Calculated properties

| compound | symmetry | method | remark | energy of mixing from TiO2 and HfO2 in the I41/amd structure [meV/atom] |
|---|---|---|---|---|
| HfTiO4 | I-4m2 | LDA+U | doubtful: it includes the strain energy of another functional's geometry | 24.79 |